First-principles data

Q: What does r²SCAN+rVV10 give for Mo(110) slab, initially bare, with Cl surface coverage of 10.7 atoms per square nanometre (0.84 nm² cell) (remark: from a provisional projection)?
A: The mean Cl-Mo ICOHP (added Cl bonded to 3 Mo) is -2.29 eV and the mean Cl-Mo bond order ICOBI (added Cl bonded to 3 Mo) is 0.32.

Task: estimate the ωB97M-V//ωB97X-D3(BJ) result for the SH⁺ + Al(SH) + 2e⁻ fragmentation channel of gas-phase Al(SH)2 under electron impact (remark: not checked against measurements).
Answer: thermochemical threshold energy at 0 K 12.51 eV